Task: estimate the optB88-vdW result for rhombohedral PdPbF6 (R-3, No. 148) (-2% (0001) biaxial strain).
Answer: atomic volume 15.1 A^3/atom

Task: estimate the HSE06 result for rhombohedral ordered AlP0.2As0.8 (R3m, No. 160).
Answer: calculated band gap 2.05 eV

Task: estimate the MS-B86bl result for Mg4CuGa (I422).
Answer: density of states N(E) averaged over approximately EF ± 0.2 eV 0.386 states/eV per atom

Task: estimate the PBEsol result for ZnSe (P3m1) (+1% biaxial strain in the (0001) plane).
Answer: lowest optical phonon frequency at Γ (imaginary shown as negative) 25.46 cm^-1

Task: estimate the PBE0 result for hexagonal CaAgP (P63/mmc, No. 194).
Answer: calculated band gap 1.48 eV

Q: What does PBEsol give for Hf2CO (P4/nmm)?
A: The lowest optical phonon frequency at Γ (imaginary shown as negative) is 77.00 cm^-1.

Q: What does HSE06 give for orthorhombic Na4CuNCl2 (Immm, No. 71)?
A: The calculated direct gap Eg,dir is 2.553 eV.

Task: estimate the MACE-MPA-0 (machine-learned potential) result for cubic Be4Te3O (P-43m, No. 215).
Answer: formation enthalpy -0.64 eV per atom